DFT results

We ran r2SCAN+rVV10 on tetragonal LiRhPb4 in #140 and found that its mass density is 11.11 g/cm³, its formation energy with respect to competing phases is -13 meV per atom, its cohesive energy Ec is 3.50 eV/atom and its DOS at EF is 0.33 per eV per atom.
We ran DFT (r2SCAN) on rhombohedral HfZr2C in #166 and found that its mass density is 8.32 g/cm³, its formation energy with respect to competing phases is 108 meV per atom, its cohesive energy Ec is 6.81 eV/atom and its DOS at EF is 0.67 per eV per atom.
When cubic Ca3Re4Ge4 in #217 is calculated with DFT-PBEsol, the mass density is 8.42 g/cm³, the formation energy with respect to competing phases is 316 meV per atom and the DOS at EF is 0.64 per eV per atom.
We ran DFT (r2SCAN) on orthorhombic Ba2ZnSb2 in #72 and found that its mass density is 5.36 g/cm³, its formation energy with respect to competing phases is -64 meV per atom and its cohesive energy Ec is 3.21 eV/atom.
We ran DFT (r2SCAN) on rhombohedral Ir3Au2 in #166 and found that its mass density is 20.90 g/cm³, its formation energy with respect to competing phases is 299 meV per atom, its cohesive energy Ec is 5.31 eV/atom and its DOS at EF is 0.83 per eV per atom.
When orthorhombic Mo2BC in #63 is calculated with DFT (r2SCAN), the mass density is 8.59 g/cm³, the formation energy with respect to competing phases is 62 meV per atom and the DOS at EF is 0.36 per eV per atom. In experiments on it, the density is 8.74 g/cm³ (from unit cell).
We ran DFT (r2SCAN) on monoclinic Sr3In4Al2 in #8 and found that its mass density is 5.07 g/cm³, its formation energy with respect to competing phases is 20 meV per atom, its cohesive energy Ec is 2.96 eV/atom and its DOS at EF is 0.26 per eV per atom.
We ran r2SCAN+rVV10 on trigonal SbSe in #164 and found that its mass density is 5.94 g/cm³, its formation energy with respect to competing phases is 22 meV per atom, its cohesive energy Ec is 2.97 eV/atom and its DOS at EF is 0.03 per eV per atom.
We ran r2SCAN+D4 on Bi10Te3 in R-3m and found that its mass density is 8.85 g/cm³, its formation energy with respect to competing phases is 9 meV per atom and its DOS at EF is 0.06 per eV per atom.
When rhombohedral Sc2SBr2 in #166 is calculated with r2SCAN+D4, the mass density is 4.10 g/cm³, the formation energy with respect to competing phases is -36 meV per atom and the DOS at EF is 0.38 per eV per atom.
When orthorhombic Tl2SrO4 in #62 is calculated with r2SCAN+rVV10, the mass density is 9.26 g/cm³, the formation energy with respect to competing phases is -42 meV per atom and the cohesive energy Ec is 4.11 eV/atom.
We ran r2SCAN+rVV10 on monoclinic Tl3S2 in #4 and found that its mass density is 7.84 g/cm³, its formation energy with respect to competing phases is 51 meV per atom and its cohesive energy Ec is 2.96 eV/atom.